Computed values

Crystal, Case, Functional, Remark, Change in E_ads with respect to the pristine surface (positive = less strongly bound) [eV]
RuCp2 adsorbed on Ru(10-15) precovered with 1.8 (Cp) per nm², periodic surface cell of 1.69 square nanometres, r2SCAN+rVV10//rev-vdW-DF2, "the same calculation in rev-vdW-DF2 missed its lab check on clean surfaces; an adsorbate's ring lies on the surface, and has nearly left its metal; an adsorbed state may be short-lived; it binds differently on the clean surface", 0.85